Compound; Space group; Case; Functional; Remark; Result
Al2In2PAs2Sb; Cmmm; -; r²SCAN; -; computed band gap Eg 0.00 eV
Rb2CaSnCl6; R3; Ba substituting for Rb (site 1 of 2), 1 in 6; GGA-PBE; -; "total magnetization of the cell 1 μ_B; maximum atom-resolved spin moment 0.356 μ_B"
Mg3Zn2CdTe6; P31m; (10-10) surface, 20.1 Å film; WC; doubtful: it includes the strain energy of another functional's geometry; surface energy per unit area 0.34 J/m^2
GdCl3 (gadolinium chloride); P63/m; (0001) surface, slab thickness = 6.1 Å; GGA-PBE; -; "average nearest-neighbor distance 2.724 Å; geometric slab thickness excluding atomic radii 4.588 Å; shortest interatomic distance 2.665 Å"
ilmenite-type ZnSnO3; R-3; (0001) surface, 19.1 Å film; WC; -; E_vac − E_VBM 6.76 eV
(11-20) delta1-molybdenum mononitride surface; -; slab thickness = 7.1 Å; DFT-LDA; doubtful: it includes the strain energy of another functional's geometry; surface energy per unit area 2.63 J/m^2
(11-20) ordered TaAs0.5P0.5 surface; P-6m2; slab thickness = 5.0 Å; GGA-PBEsol; -; density of electronic states g(E) within roughly 0.2 eV on either side of the Fermi level 0.562 states/eV per atom
ordered Na1.25Li0.75O; P-43m; -; GW (G0W0@PBE); -; computed band gap Eg 4.49 eV